First-principles data

SiO2(101) (α-cristobalite, 4.9 single silanols/nm²), band of the rock of CH3 bonded to C (mixed with the antisymmetric Hf-O stretch of O bonded to C and Hf; the 4th highest in wavenumber of 5 such; one mode per cell) at the reacting site after the step O-H* + Hf(OiPr)4 → O-Hf(OiPr)3* + iPrOH, A_cell = 1.6 nm² by rev-vdW-DF2 (remark: such values missed their lab check in r2SCAN+rVV10; the product may have lower forms) → harmonic frequency 526 1/cm
bare Mo(110), band of the Mo-F stretch of F bonded to Mo and W (4 modes per cell) at the reacting site before the step WF5* → WF4* + F* (earlier: WF6 dissociates at its bond to F), 1.1 nm² cell by rev-vdW-DF2 (remark: such values missed their lab check in r2SCAN+rVV10) → harmonic vibrational frequency (intensity-weighted average) 337 1/cm
OH-covered monoclinic HfO2(-111) (2.3 terminal OH nm⁻², 2.3 bridging OH nm⁻²), gain peak (mostly the O-H stretch of hydrogen-bonded OH bonded to two Hf; the lower in wavenumber of 2 such) in the infrared difference spectrum (after less before, reacting groups only, field normal to the surface, 20 cm-1 line width) of the step O-H* + MoOCl4 → O-MoOCl3* + HCl, A_cell = 1.3 nm² by r²SCAN+rVV10 (remark: such values missed their lab check in r2SCAN+rVV10; other bonds also changed, which the equation doesn't show; the product may have lower forms) → harmonic frequency 3398 1/cm
clean, 2×1-reconstructed (001) face of silicon, band of the scissor of GeH2 bonded to Ge (mixed with the scissor of GeH2 bonded to two Ge; one mode per cell) at the reacting site after the step Ge2H6(g) → Ge2H5* + H* (at the two atoms of one dimer (bare Ge and bare Ge)), A_cell = 2.4 nm² by r²SCAN+rVV10 (remark: the product may have lower forms) → harmonic frequency 831 1/cm, harmonic frequency with H replaced by D 592 1/cm
wurtzite GaN (P63mc), Sc on Ga's site next to interstitial Be, charge +2, Cs symmetry, local vibrational mode: the 2nd highest of 7 by PBEsol at r²SCAN's lattice → harmonic vibrational frequency 814 1/cm